When Cs4Na3LiSi2O8 (P1) is calculated with MACE-MPA-0 (machine-learned potential) (remark: doubtful: the cell and its end members may not have kept one structure), the alloy formation enthalpy from the P-1 parent compounds Cs<sub>2</sub>Li<sub>2</sub>SiO<sub>4</sub> and Cs<sub>2</sub>Na<sub>2</sub>SiO<sub>4</sub> is 9.354 meV/atom.

When the (11-20) facet of TiTaC (P3m1) (thickness t = 6.1 Å) is calculated with GGA-PBEsol, the D(E) averaged from about 0.2 eV below to about 0.2 eV above E<sub>F</sub> is 0.800 states/eV per atom.

When AuBe (P213) is calculated with r²SCAN, the D(E) averaged from about 0.2 eV below to about 0.2 eV above E<sub>F</sub> is 0.259 states/eV per atom.

When magnesium fluoride (MgF<sub>2</sub>) (Pa-3) is calculated with GGA-PBE, the calculated widest band gap in the vicinity of the Fermi level is 7.058 eV and the calculated energy separation between the highest filled and lowest empty states is 7.058 eV. When MgF2 (P42/mnm) is measured, the band gap is 12.2 eV.

When the (100) facet of Cd<sub>2</sub>ZnS<sub>2</sub>Se (Imm2) (thickness t = 4.1 Å) is calculated with HSE, the IP is 6.5 eV.

When a Cd<sub>Ga</sub> center (site 2 of 3) in Ga<sub>4</sub>AlB<sub>3</sub>N<sub>8</sub> (Pmm2) (1 out of 8) is calculated with PET-OMat-S (machine-learned potential), the substitution energy E<sub>sub</sub> is 4.2 eV.

We ran LDA on Ni<sub>2</sub>AuAg (C2/m) (remark: doubtful: it includes the strain energy of another functional's geometry) and found that its ΔE<sub>f</sub> is 0.3 eV per atom.

When Ti<sub>2</sub>MnOs (Fm-3m) is calculated with GGA-PBE, the calculated bandgap energy is 0.0 eV.

When the (11-20) surface of Mg3P2 (P-3m1) (6.2 Å film) is calculated with LAK, the EA is 3.5 eV.

We ran GLLB-SC on an ultrathin sheet of ordered HfSe<sub>1.5</sub>S<sub>0.5</sub> and found that its calculated bandgap energy is 1.2 eV.

When a V<sub>N</sub><sup>0</sup> center in tungsten mononitride (WN) (P3m1) (36-site supercell) is calculated with r²SCAN, the D(E) averaged from about 0.4 eV below to about 0.4 eV above E<sub>F</sub> is 0.634 states/eV per atom.

When a N<sub>C</sub> center in a sheet of carbon (C) (1 out of 32) is calculated with SCC-DFTB+LJ (tight binding) (remark: doubtful), the net μ<sub>spin</sub> per cell is 0.350 μ_B and the largest on-site spin moment is 0.037 μ_B.

We ran GGA-PBE on an O<sub>i</sub><sup>0</sup> center in monoclinic zirconium dioxide (P2<sub>1</sub>/c) (24-atom simulation cell, Zr-rich chemical potentials) (remark: doubtful: it includes the strain energy of another functional's geometry) and found that its formation energy E<sub>f</sub> is 6.9 eV.

When the (100) facet of RbO (Immm) (thickness t = 4.2 Å) is calculated with r²SCAN, the EA is 0.5 eV.

When the (001) facet of cubic copper diselenide (thickness t = 12.1 Å) is calculated with GGA-PBEsol, the D(E) averaged from about 0.2 eV below to about 0.2 eV above E<sub>F</sub> is 0.570 states/eV per atom.

When ordered Hf<sub>0.5</sub>Ti<sub>0.5</sub>Si<sub>2</sub> (Pm) is calculated with r²SCAN, the lattice parameter a is 3.591 Å, the unit-cell parameter b is 3.599 Å, the cell parameter along the c axis is 7.289 Å, the crystal density is 6.161 g/cm^3, the avg. NN distance r<sub>NN</sub> is 2.521 Å and the mean bond length at the Hf site for 10-fold coordination is 2.776 Å.

We ran GGA-PBE on a Cl<sub>S</sub> center (site 5 of 6) in HfNbSnS<sub>6</sub> (P3m1) (1 out of 24) (remark: doubtful: it includes the strain energy of another functional's geometry) and found that its substitution energy E<sub>sub</sub> is -0.9 eV.

We ran GGA-PBE on Ba<sub>2</sub>LaCu<sub>2</sub>TaO<sub>8</sub> (P4/mmm) and found that its D(E) averaged from about 0.4 eV below to about 0.4 eV above E<sub>F</sub> is 0.152 states/eV per atom.

When an Au<sub>Co</sub> center in hcp cobalt (P6<sub>3</sub>/mmc) (doped with 6.25% gold) is calculated with GGA-PBEsol, the D(E) averaged from about 0.4 eV below to about 0.4 eV above E<sub>F</sub> is 0.952 states/eV per atom, the spin polarization near the Fermi level is -55.42 %, the net μ<sub>spin</sub> per cell is 23.83 μ_B and the largest on-site spin moment is 1.615 μ_B.

When the (10-10) facet of ordered Hg<sub>0.5</sub>Zn<sub>0.5</sub>S (P6<sub>3</sub>mc) (thickness t = 10.2 Å) is calculated with HSE, the EA is 4.4 eV.

We ran GGA-PBE on As substituting for P (8-fold site) in Sc3P2 (P4/m) (12.5% As) and found that its D(E) averaged from about 0.4 eV below to about 0.4 eV above E<sub>F</sub> is 0.845 states/eV per atom.

When manganese aluminum oxide spinel (Fd-3m) is calculated with PW91+U, the largest on-site spin moment is 4.564 μ_B. Experimentally, it has an ordered moment of 3.3 μB (spinel, for Mn, neutron diffraction).

When NbV<sub>5</sub>Ga<sub>2</sub> (P-4m2) is calculated with BLYP (remark: doubtful: it includes the strain energy of another functional's geometry), the alloy formation enthalpy from the Pm-3n parent compounds V<sub>3</sub>Ga and Nb<sub>3</sub>Ga is 19.12 meV/atom.

When ordered Sn<sub>0.25</sub>Ge<sub>0.125</sub>Si<sub>0.625</sub> (Cm) is calculated with HSE, the calculated bandgap energy is 0.5 eV.

We ran LDA on the (110) facet of lead(II) telluride (PbTe) (Fm-3m) (thickness t = 9.0 Å) and found that its EA is 4.2 eV. In the lab, PbTe (Fm-3m) shows an electron affinity of 4.7 eV.

When the (111) facet of fluorite-type nickel disilicide (thickness t = 18.7 Å) is calculated with LDA (remark: doubtful: it includes the strain energy of another functional's geometry), the E<sub>surf</sub> is 1.3 J/m^2.

When a Cd<sub>Sn</sub> center in Ba<sub>2</sub>Sn (Pnma) (1 out of 8) is calculated with GGA-PBEsol (remark: doubtful: the moment doesn't fit the electron count, so bands are partly filled on this k-mesh), the net μ<sub>spin</sub> per cell is 1.76 μ_B and the largest on-site spin moment is 0.094 μ_B.

When a neutral Ge vacancy (next to 6 Co and 3 Ti) in Ti3Co3Ge2Si (P3) (27-atom cell, from the pure elements) is calculated with PET-MAD-S 1.6 (machine-learned potential), the formation energy E<sub>f</sub> is 2.5 eV.

When the (10-11) facet of lithium orthotellurate (Li<sub>6</sub>TeO<sub>6</sub>) (R-3) (thickness t = 10.0 Å) is calculated with PET-OMAD-S (machine-learned potential), the E<sub>surf</sub> is 0.5 J/m^2.

When the (100) facet of tetragonal hafnia (thickness t = 8.9 Å) is calculated with HSE03, the calculated lowest direct bandgap is 4.454 eV. Measurements on bulk HfO2 (phase not stated) find a smallest direct gap of 5.9 eV.

When the (10-10) facet of Ni<sub>2</sub>Ge<sub>3</sub> (P-3m1) (thickness t = 10.5 Å) is calculated with GGA-PBE, the D(E) averaged from about 0.2 eV below to about 0.2 eV above E<sub>F</sub> is 0.523 states/eV per atom.

We ran revPBE on the (10-10) facet of MoGe (P6/mmm) (thickness t = 10.9 Å) and found that its calculated bandgap energy is 0.0 eV.